rev-vdW-DF2 gives a nanosheet of Ga2 In1 Se1 Te2 (#8) (2 layers) an EA of 4.2 eV.